Calculated properties

[DFT-HSE06] CdO4Sr (#88): magnetic moment per atom = 0.00 μ_B/atom
[DFT-r2SCAN] Mn-Ni-Rh-Pd compound Mn4Ni2RhPd (#139): magnetic moment per atom = 0.00 μ_B/atom
[r²SCAN+U] potassium lutetium vanadium oxide K5Lu6VO13 (#187) (remark: the magnetic order is undecided): magnetic moment per atom = 0.08 μ_B/atom
[r²SCAN+U] iron chromium rhodium oxide FeCrRh2O6 (#146): magnetic moment per atom = 0.20 μ_B/atom